dimer configuration with oxygen bridging H–Si on the left and Si(O)(O)–OH on the right by VASP (PBE, initial state) -> O 1s shift -0.10 eV, Si 2p shift of the right atom 1.80 eV
SnO, doped with 10^17.9 cm⁻³ Na, grown at 295 °C with anion share 1 and 10^−2.5 bar of hydrogen, annealed at 275 °C by our DFT code (r2SCAN) (remark: hydrogen from H2 or its compound with the anion, whichever gives it the lower chemical potential; in holes, at the solubility limit) -> log10 of the doping limit per cm³ 19.42
cubic double perovskite NbAlSr2O6 by r2SCAN meta-GGA -> net magnetic moment 0.00 μB/atom
CdGaAlTe4 (I-4) by HSE06 hybrid DFT -> calculated band gap 1.62 eV
(0001) trigonal Cs2Mg2S3O12 surface (P3) by r2SCAN meta-GGA -> surface energy 0.23 J/m2
AlGaIn2Sb4 (strain: −2%) by golden rule on k·p from HSE with spin-orbit coupling, exact exchange interpolated by composition -> radiative coefficient B 2.21 10⁻¹⁰ cm³/s
trigonal In2Nb2C (P-3m1) by r2SCAN meta-GGA -> volume 17.5 Å³/atom
rhombohedral Y2LiKO4 (R3m) by r2SCAN meta-GGA -> volume 14.7 Å³/atom